{"formula": "gas-phase reaction Cr(CO)5(PF3) → Cr(CO)5 + PF3", "xc": "PBE0-D3(BJ)", "reactant Cr-P distance to the leaving group [Å]": 2.204, "total Wiberg-Mayer bond order to the leaving ligand": 0.62, "compliance-based force constant of the bond that breaks [N/m]": 190, "q_Bader(LG), reactant (LG = leaving group) [e]": -0.05, "De (frozen fragment geometries) [kJ/mol]": 187}
{"formula": "gas-phase reaction Cr(CO)5(PEt3) → Cr(CO)5 + PEt3", "xc": "PBE0-D3(BJ)", "reactant Cr-P distance to the leaving group [Å]": 2.353, "total Wiberg-Mayer bond order to the leaving ligand": 0.45, "compliance-based force constant of the bond that breaks [N/m]": 142, "q_Bader(LG), reactant (LG = leaving group) [e]": 0.24, "De (frozen fragment geometries) [kJ/mol]": 239}